Computed values

With DFT (PBEsol), we obtain for cubic H6 Mg2 Rh1 [Fm$\bar{3}$m] an electron-phonon-coupling-weighted log-average phonon energy of 66.8 meV, a London penetration depth λ$_L$ in the clean limit of 67 nm, a ξ$_0$ (clean limit) of 4 nm, a relative spread of the superconducting gap Δ$_k$ across the Fermi surface of 11 % and an electron–phonon coupling constant times mean square phonon energy of 12452 meV².